CaLaBi6 (P4/mmm) by DFT (PBEsol) => mean density of states in a window of roughly ±0.4 eV centred on E_F 0.568 states/eV per atom
TaSn2PtSe8 (P3m1, #156) by HSE06 hybrid DFT => mean density of states in a window of roughly ±0.4 eV centred on E_F 0.167 states/eV per atom